Simulation summary

crystal, space group, theory, formation energy [eV/atom]
BeAu2O4, Fddd, r²SCAN+rVV10, -0.8
TaNi5Te2, I4/mmm, DFT (r2SCAN), -0.3